Calculated properties

NbIr3 (space group Pm-3m) (+1.5% biaxial strain in the (001) plane) was studied in HSE06, where its lowest zone-centre optic mode frequency (negative when imaginary) equals 130.2 cm⁻¹.

Within PET-OMat-S (machine-learned potential), ordered LaSn1.5Si0.5Sb (space group Fmmm, #69) is found to have a volume of 26.9 Å³ per atom.

Within PBEsol, PdPt2Sb2 (space group R-3m, #166) (uniaxial strain ∥ [1-100]: +2%) is found to have a density of states within about 0.2 eV of the Fermi energy of 0.368 states/eV per atom, a strain-induced change in total energy of 1.422 meV per atom and a uniaxial stress (tension positive) of 1.175 GPa.

Within AM05, monoclinic Y2O3 (space group C2/m, #12) (+3.38% [100]/[010] shear strain) is found to have a calculated smallest valence-to-conduction band gap at the same k-point of 4.186 eV. Measurements on unstrained Y2O3 (Ia-3) find a band gap of 5.6 eV (approximate).

Sr4SnP (space group P4/mmm, #123) was studied in PBEsol, where its lowest zone-centre optic mode frequency (negative when imaginary) equals 51.16 cm⁻¹, its phonon-induced electrical resistivity parallel to the basal plane at 300 K equals 42.97 uOhm cm, its phonon-limited electrical resistivity ρ_c at 300 K equals 30.51 uOhm cm, its EPC constant λ equals 0.151 and its electron mean free path λ (300 K) equals 10.35 nm.

Within r²SCAN, Sc2InN3 (space group P-3m1, #164) (uniaxial strain ∥ [0001]: +1%) is found to have a length of lattice vector a of 3.234 angstrom, a cell parameter along the c axis of 7.917 angstrom, a crystallographic density D_x of 5.715 g/cm³, an average nearest-neighbor distance ⟨d_NN⟩ of 2.270 angstrom, a shortest bond length from In to its first coordination sphere of 2.324 angstrom and a distance from In to its farthest first-shell neighbor of 2.324 angstrom.

CaCd3F8 (space group Pm-3m) was studied in PBEsol (remark: doubtful: two programs disagree under PBEsol), where its orientation-averaged phonon thermal conductivity at 300 K equals 3.451 W/(m·K) and its directionally averaged lattice thermal conductivity at 300 K without isotope scattering equals 3.459 W/(m·K).

Within optB88-vdW, Ta3TiC2Sn2 (space group P3m1, #156) is found to have a density of states within about 0.2 eV of the Fermi energy of 0.449 states/eV per atom.

VRe2 (space group I4/mmm, #139) was studied in r²SCAN, where its lowest zone-centre optic mode frequency (negative when imaginary) equals 151.7 cm⁻¹.

CaAgInSe3 (space group Cm, #8) was studied in HSE06, where its calculated smallest valence-to-conduction band gap at the same k-point equals 1.320 eV.

NbZrTa2N4 (space group Pmm2, #25) (constrained to the HfZrTa2N4 lattice) was studied in r2SCAN+rVV10, where its calculated energy band gap equals 0.00 eV.

Within HSE06, K2CdBr4 (space group C2/m) is found to have a calculated energy band gap of 3.97 eV.